{"compound": "gaseous AsCl2(NHMe)⁺", "system": "doublet, cation of: dichloro(methylamino)arsine", "method": "ωB97X-D3(BJ)", "remark": "the ion is at best metastable", "zero-point energy [eV]": 1.514}
{"compound": "amorphous Al₂O₃ with 7.2×10¹⁴ OH/cm²", "system": "tricarbonyl(cycloheptatriene)molybdenum adsorbed on a full inhibitor layer of acetic acid (bound by AcOH + OH* → C2H3O2* + H2O; 5.4 per nm²), less one molecule per cell,, A = 1.11 nm², P = 10 Pa", "method": "transition-state theory on ωB97M-V//r2SCAN+rVV10", "remark": "not checked against measurements; one patch of a glass that a learned potential made; the reference layer relaxed to a lower form; the slab has a lower form; with estimated vibrations", "log10 θ_mol,eq (fractional, non-reactive) at 250 °C": -5.5}
{"compound": "amorphous mixed oxide of indium, gallium and zinc in the atomic proportions 1:3:6", "system": "O atom (neighbours Zn at 1.85 Å (which has 3 O), Zn at 1.90 Å (4 O), Zn at 1.94 Å (4 O); 2.81 Å from the defect) at an O vacancy (charge 0; the missing O was bonded to 1 In, 1 Ga and 1 Zn; nearest metals Ga at 1.7 Å, In at 1.8 Å, Zn at 2.5 Å, Zn at 3.3 Å and Zn at 3.5 Å)", "method": "LAK on r2SCAN geometries", "remark": "such values missed their lab check; a learned potential made the glass", "¹⁷O NMR quadrupolar coupling parameter C_Q [MHz]": 4.16, "EFG asymmetry parameter η": 0.63}
{"compound": "the aqueous equilibrium [Sn(H2O)5]²⁺ + HPO4²⁻ ⇌ [Sn(HPO4)(H2O)3] + 2 H2O", "system": "ligand, in any protonation state: phosphate", "method": "ωB97M-V/SMD//B3LYP-D4 with no outer waters", "remark": "this method missed its lab check; the method's mean absolute error on like measurements is 8.1 log units", "log stability constant (log₁₀ K) at 25 °C": 20.6, "standard Gibbs free energy of reaction at 25 °C [kJ mol⁻¹]": -117.8}
{"compound": "gas-phase ion-pair dissociation e⁻ + PtO₂ → PtO⁺ + O⁻ + e⁻", "method": "B2GP-PLYP-D3(BJ)//ωB97X-D3(BJ)", "remark": "not checked against measurements", "thermochemical reaction threshold ΔE(0 K) [eV]": 14.12}
{"compound": "*CH₃C(C)C(CH)(CH₃)O → *CH₃C(C)C(C)(CH₃)O + *H over Ru(0001)", "method": "optB88-vdW//rev-vdW-DF2", "remark": "the same calculation in rev-vdW-DF2 missed its lab check", "Ea from the adsorbed reactant [eV]": 0.33}
{"compound": "aqueous cleavage of the Si-Si bond of SiH2(OH)-SiH2CH3 (a cluster model of carbon-doped silicon) by OH⁻", "system": "associative pathway, 3 additional explicit waters, etchant concentration 1 mol/L", "method": "r2SCAN-D4/SMD//B3LYP-D4", "remark": "this method missed its lab check", "Gibbs free energy of activation ΔG‡ at 25 °C for the greatest climb from the reactants or any previously reached minimum [kJ mol⁻¹]": 67.5, "log10 of the per-bond transition state theory rate in s⁻¹ at 25 °C in 1 M etchant": 1.0}
{"compound": "Ta(N(CH3)2)4(NH) adsorbed on N-terminated ε-TaN(10-11)", "method": "rev-vdW-DF2", "remark": "this method missed its lab check; some starts fell apart, so it may be short-lived", "formation energy w.r.t. Ta(s) + CH₄(g) + NH₃(g) + H₂(g) [eV]": 2.13}